| formula | case | functional | remark | result |
|---|---|---|---|---|
| fluorine-terminated rutile SnO2(110) at 9.3 F nm⁻² | ligand transfer F* + HBr → Br* + HF, which hands Br to a top Sn atom (originally bonded to 5 O and 1 F), 1.29 nm² cell | transition-state theory on RPBE//r2SCAN+rVV10 | r2SCAN+rVV10 missed its lab check on barriers; sensitive to the slab's thickness | log10 of the rate in s⁻¹ at which a free site reacts over the barrier with the gas at 1 Torr, 150 °C -11.1; log10 of the rate in s⁻¹ at which a free site reacts over the barrier with the gas at 1 Torr, 250 °C -8.5; log10 of the rate in s⁻¹ at which a free site reacts over the barrier with the gas at 1 Torr, 350 °C -6.8 |
| GaN(10-10) with each surface Ga terminated by one F and each surface N by one H | etch step *NH + HI(g) → I (on 1 Ga) + *NH-H (HI splitting its H-I bond), 0.99 nm² cell | transition-state theory on rev-vdW-DF2//r2SCAN+rVV10 | not checked against measurements | log base 10 of the number of barrier crossings per second per open site from the gas at 25 °C and 1 Torr -23.5; log base 10 of the number of barrier crossings per second per open site from the gas at 250 °C and 1 Torr -12.5; log base 10 of the number of barrier crossings per second per open site from the gas at 600 °C and 1 Torr -6.4; log10(k/s⁻¹) for barrier crossing from the adsorbed state at 25 °C -20.4; log10(k/s⁻¹) for barrier crossing from the adsorbed state at 250 °C -6.6; log10(k/s⁻¹) for barrier crossing from the adsorbed state at 600 °C 0.7 |